Formula; System; Functional; Remark; Lowest formation energy plus long-range migration barrier (charge +1) [eV]
amorphous indium tin zinc oxide (In:Sn:Zn = 1:1:1 in atomic ratio) with interstitial hydrogen; model 6 (150 atoms/cell), Fermi level at E_C, reservoir ½H2; HSE06 (relaxed in HSE06); "a learned potential made the glass; the activation energy is too high, to judge by measurements on In-Ga-Zn oxides"; 0.11
amorphous indium gallium zinc oxide (In:Ga:Zn = 1:2:1 in atomic ratio) with interstitial hydrogen; model 6 (171 atoms/cell), Fermi level at E_C, reservoir ½H2; DFT (r2SCAN); "a learned potential made the glass; the activation energy is too high, to judge by measurements"; -0.06
amorphous indium gallium tin oxide (In:Ga:Sn = 4:1:1 in atomic ratio) with interstitial hydrogen; model 3 (155 atoms/cell), Fermi level at E_C, reservoir ½H2; hybrid DFT (HSE06); "a learned potential made the glass; the activation energy is too high, to judge by measurements on In-Ga-Zn oxides; the highest saddle's energy is only estimated"; -0.21
amorphous indium magnesium oxide (In:Mg = 5:1 in atomic ratio) with interstitial hydrogen; model 1 (145 atoms/cell), Fermi level at E_C, reservoir ½H2; HISS; "a learned potential made the glass; the activation energy is too high, to judge by measurements on In-Ga-Zn oxides"; 0.29
amorphous indium zinc oxide (In:Zn = 2:1 in atomic ratio) with interstitial hydrogen; model 3 (168 atoms/cell), Fermi level at E_C, reservoir ½H2; HSE06 (relaxed in HSE06); "a learned potential made the glass; the activation energy is too high, to judge by measurements"; -0.24
amorphous indium gallium zinc oxide (In:Ga:Zn = 4:2:3 in atomic ratio) with interstitial hydrogen; model 2 (168 atoms/cell), Fermi level at E_C, reservoir ½H2; HISS; "a learned potential made the glass; the activation energy is too high, to judge by measurements"; 0.48
interstitial H in amorphous In-Hf-Zn oxide (In:Hf:Zn = 3:1:2); 145-atom sample no. 4, Fermi level at the conduction band minimum, against ½H2; DD-PBE0; "a learned potential made the glass; the activation energy is too high, to judge by measurements on In-Ga-Zn oxides"; 0.80